DFT results

| Crystal | Case | Method | Shortest bond from adsorbate B to surface W [Å] |
|---|---|---|---|
| BMe3 adsorbed on bare W(110) | coverage 0.88 per nm², intact | vdW-DF2 | 2.63 |